With PET-MAD-S 1.6 (machine-learned potential), we obtain for Sc2Ru4GaZn [P4/mmm] (remark: without LO-TO splitting) a top zone-centre optical mode of 264 cm⁻¹.
With DFT (r2SCAN), we obtain for Cu3Rh2PtNi2 [Cm] an enthalpy of formation of 0.02 eV per atom.
With MS-PBEl, we obtain for Mn3Fe3PdNi [Cmcm] an average DOS within approximately ±0.4 eV of the Fermi level of 0.697 states/eV per atom, a spin polarization ratio near the Fermi energy of 33.96 % and a maximum local spin moment of 3.399 μ_B.
With DFT (r2SCAN), we obtain for K2NaSnOF5 [I4mm] a calculated smallest valence-to-conduction band gap at the same k-point of 3.496 eV.
With DFT (PBEsol), we obtain for La2Hf2O5Se2 [I4/mmm] (-0.75% biaxial strain in the (001) plane) a hole conductivity effective mass (directional harmonic mean) of 0.523 m_0, a strain-induced change in total energy of 1.472 meV per atom and an avg. in-plane stress (+ = tension) of -1.647 GPa.
Calculations on Sn3Hf3C4Ge2 [Pmm2] with DFT (PBEsol) yield a cell volume per atom of 19.2 Å^3/atom.
Calculations on PbTe [P63/mmc] with hybrid DFT (HSE06) yield a calculated energy band gap of 0.42 eV. Measurements on PbTe (phase not stated) find a band gap of 0.29 eV (298 K, direct, at L, optical absorption).
With DFT (r2SCAN), we obtain for YScIn2N4 [I-4m2] a strong optical absorption onset E_onset at 10 μm⁻¹ of 2.907 eV, a reflectivity at 589 nm of 27.39 %, an index of refraction n for 589 nm light of 3.190, an imaginary refractive index (589 nm) of 0.133, an index of refraction n for 193 nm light of 2.095 and an imaginary refractive index (193 nm) of 2.019.